Computed values

one Se atom on free-standing graphene with a divacancy; rev-vdW-DF2 on r2SCAN+rVV10 geometries (remark: barely checked against measurements); adsorption energy at the most favorable site (isolated-atom reference, positive if exothermic): 4.45 eV